crystal & symmetry & method & Al 3p partial density of states at the Fermi level per eV per Al atom & Sb 5s partial density of states at the Fermi level per eV per Sb atom & Sb 5p partial density of states at the Fermi level per eV per Sb atom \\
\hline
K8AlSb4 & Fd-3m & r2SCAN+rVV10 & 0.011 & 0.003 & 3.15 \\